DFT results

Within PBEsol, a (11$\bar{2}$0) slab of ferroelectric lithium metatantalate [#161] (5.1 Å thick film) is found to have a mean distance to the nearest neighbour of 1.867 Å, a distance between the film's outermost nuclei of 4.785 Å and a shortest distance between two atoms of 1.810 Å.

Within PBE, ordered Cs$_{2}$Sb$_{1.5}$As$_{1.5}$ [#8] is found to have a density of 3.933 g/cm³, a mean distance to the nearest neighbour of 3.082 Å, a lattice constant a of 10.09 Å, a lattice constant b of 11.14 Å, a lattice constant c of 9.791 Å and a β of the conventional cell of 120.6 °.

Within PBE, a neutral Cu vacancy in RhCuAl$_{4}$ [#97] (24 atoms per supercell) is found to have a mean outward shift of the defect site's first shell of neighbours of -0.039 Å and a largest shift of a host atom of 0.046 Å.

A (010) slab of Nb$_{2}$SC [#44] (9.5 Å thick film) was studied in PBE, where its work function equals 4.47 eV.

A (11$\bar{2}$0) slab of aluminum(III) oxide (Al$_{2}$O$_{3}$) [#160] (7.5 Å thick film) was studied in SCAN, where its ionization potential equals 6.98 eV.

Within PET-OMAD-S (machine-learned potential), a neutral Si vacancy (site 4 of 4) in Ti$_{3}$IrSi$_{4}$ [#6] (32-atom cell, chemical potentials of the pure elements) is found to have a formation energy of 1.79 eV.

Within HSE06, CsCuO [#63] is found to have a calculated widest gap near the Fermi level of 2.298 eV and a calculated gap between filled and empty levels of 2.298 eV.

A sheet of NbSnS4 [P2/m] (2 layers) was studied in PBE+D3(BJ), where its calculated band gap equals 0.00 eV.

Within PBE, a (010) slab of LuSc$_{2}$N$_{3}$ [#71] (6.9 Å thick film) is found to have an ionization potential of 3.33 eV.

Within RPBE, In at the Si position (3-fold site) in Si$_{2}$CGe [#31] (with 25% indium) (remark: doubtful) is found to have a density of states within about 0.4 eV of the Fermi level of 0.094 states/eV per atom.

A slab model of the (001) surface of YbSi (~8 Å thick, outermost Si replaced by Sb) was studied in PBEsol (remark: doubtful), where its work function equals 3.05 eV.

The (001) surface of MnP [Pnma] (11.6 Å film) was studied in PBE (remark: doubtful), where its work function equals 5.19 eV.

ordered HfSe$_{1.5}$Te$_{0.5}$ [#164] was studied in PBE+D3(BJ), where its formation energy equals -1.20 eV/atom.

Within PBEsol, a (11-20) slab of As1 Br1 Cd2 [P3m1] (4.4 Å film) is found to have a surface energy of 0.15 J/m2.

Within r2SCAN, a (10$\bar{1}$0) slab of Mg$_{2}$SnS$_{3}$ [#164] (6.6 Å thick film) is found to have an ionization potential of 6.01 eV.

A sheet of Hf2TiS6 [C2/m] (2 layers) was studied in PBE+D3(BJ), where its cleavage energy equals 0.45 J/m2.